Task: estimate the PET-MAD-S 1.6 (machine-learned potential) result for Sn4C3Ge [Amm2].
Answer: compression modulus 94 GPa

Q: What does DFT (PBEsol) give for LiAg2Cd [Fm-3m]?
A: The theoretical density is 8.226 g/cc, the average nearest-neighbor distance ⟨dNN⟩ is 2.801 Å, the cell parameter a is 6.468 Å and the average distance from the Cd site to its 8 nearest neighbors is 2.801 Å.